Simulation summary

According to SOGGA, Mn7InN2 [P4/mmm] (remark: doubtful) has a density of states within about 0.2 eV of the Fermi level of 0.927 states/eV per atom, a spin polarisation near the Fermi level of -31.25 % and a largest spin moment on one atom of 2.499 μB.
According to GGA-PBEsol, TiTaCo5Pt [Pmm2] (remark: doubtful: the average over energy may be far from the value at the Fermi level itself, and can even change the other way) has a density of states within about 0.2 eV of the Fermi level of 0.937 states/eV per atom.